Ta3 W4 (I4/mmm, tetragonal) by DFT-r2SCAN → cell volume per atom 16.6 Å³ per atom
o'-P2O5 (Pnma), (100) surface by r2SCAN+rVV10 → IP 9.92 eV
Bi3 O36 Pd1 Ta12 (P1, triclinic) by DFT-r2SCAN → density 8.63 g/cm³, energy relative to competing phases 57 meV/atom, cohesive energy of the solid 6.70 eV atom⁻¹
Ag3 Na2 P2 Rb1 (R-3m, rhombohedral) by r2SCAN+rVV10 → shear modulus of elasticity 19 GPa, Young modulus 48 GPa
Na2 O4 Te1 (Pbcn, orthorhombic) by DD-r2SCANH with spin-orbit coupling → DD-r²SCANH Eg(min. direct) − Eg(fundamental) 0.00 eV
C3 Mg2 (C2/m, monoclinic), H_{i} center by DFT-r2SCAN → Eb of one added H atom -1.70 eV, ΔV on adding one H atom 6.0 Å3, Δμ_tot of the cell upon incorporation of a single H atom 1 μB
As1 Mg1 Tl1 (P4/nmm, tetragonal), (001) facet by optB86b-vdW → E_surf 0.35 J/m2
rhombohedral GeSe (R3m, rhombohedral) by r2SCAN+D4 → exfoliation energy 15.9 meV Å⁻², exfoliation energy without dispersion correction 4.49 meV Å⁻²
L12 Ni3Cu by DFT-r2SCAN → average formation energy E_f for a vacancy set 1.51 eV
B1 Hf5 N4 (I4/m, tetragonal), dilute-limit Sn incorporation by DFT-r2SCAN → solution energy of Sn on the N site 6.40 eV, solution energy of Sn on the N site at saturation 7.07 eV, misfit volume of substitutional tin on the nitrogen sublattice 23.0 Å3
spinel Mg2GeO4, Ni_{i} center by the study of a defect (r2SCAN, against HSE06's band edges) → ΔEf of the defect at midgap under optimal growth conditions for its formation 3.97 eV, energy to form the interstitial from its elemental reservoir at a mid-gap Fermi level 3.97 eV
C1 O4 Ti8 (P-4m2, tetragonal) by DFT-r2SCAN → ΔHf -1.88 eV atom⁻¹
Se4 Sn2 Zr1 (Pbam, orthorhombic), (120) facet by r2SCAN+rVV10 → E_surf 0.23 J/m2
Si2 Ti3 (P4/mbm, tetragonal), (211) facet by RPBE (remark: on (211), with the saddle 1.39 eV below the gas) → dissociative adsorption barrier of gas-phase N2 (RPBE) 0.00 eV
Be3 Cd4 Mo1 P16 Sn8 (I-4, tetragonal) by DFT-r2SCAN → ΔHf -0.15 eV atom⁻¹
Ac4 N7 (P-1, triclinic) by DFT-r2SCAN → net magnetization 0.00 μB per atom
In5 Li1 O8 (F-43m, cubic) by r2SCAN+rVV10 → compression modulus 135 GPa
Mg2Si5N8 (P21) by DFT-r2SCAN → density 2.91 g/cm³, energy relative to competing phases 132 meV/atom, cohesive energy of the solid 5.53 eV atom⁻¹
Ba3 O7 Ti2 (I4/mmm, tetragonal) by DFT-r2SCAN → Wulff-averaged surface energy 0.67 J/m2, largest {hkl} Wulff area fraction 53 %, ECS flatness 2.161, degree of elongation of the equilibrium particle shape 1, equilibrium crystal shape (ECS) sphericity Ψ 0.80, energy of formation for a particle 5 nanometres in size -3.241 eV atom⁻¹
Pd1 V3 (Fm-3m, cubic) by DFT-r2SCAN (remark: the magnetic order is undecided) → max. atomic moment 1.32 μB, volume magnetization μ0M 0.24 T, spin polarization ratio at the Fermi energy (absolute value) 89 %, energetic preference for ferromagnetism over the lowest-lying alternative ordering -34 meV per magnetic atom
Hf3 Si1 (P42/n, tetragonal), (130) facet by r2SCAN+rVV10 → E_surf 2.35 J/m2
Ga2 Ge1 Li2 S6 (Fdd2, orthorhombic) by DD-r2SCANH with spin-orbit coupling → theoretical band gap Eg 4.42 eV; vs expt.: band gap 3.51 eV (orthorhombic, 300 K)
K2ZnSe2 (Ibam) by DFT-r2SCAN → cell volume per atom 29.4 Å³ per atom
ScPd2Sn2 (Pmmn), (011) surface by DFT-r2SCAN → E_surf 1.07 J/m2
O1 Zn1 Zr6 (P-1, triclinic), (1-12) facet by DFT-r2SCAN → E_surf 1.61 J/m2
Tb4AgGa12 (Im-3m) by DFT-r2SCAN → compression modulus 82 GPa
C7 Ru1 Si4 V20 (Cmm2, orthorhombic), (201) facet by DFT-r2SCAN → E_surf 2.54 J/m2
B1 Nb1 W1 (Cmcm, orthorhombic) by DFT-r2SCAN → compression modulus 293 GPa
C12 Cd11 N24 V1 (C2/m, monoclinic), (101) facet by DFT-r2SCAN → E_surf 0.43 J/m2
Re2 Ti3 Tl1 (P4/mmm, tetragonal) by DFT-r2SCAN → ΔHf -0.34 eV atom⁻¹
KZrS2 (R-3m) by r2SCAN+rVV10 → shear modulus of elasticity 40 GPa, Young modulus 100 GPa
Mo8 O32 Ru1 Zr7 (I-42m, tetragonal) by r2SCAN+U → cell volume per atom 10.4 Å³ per atom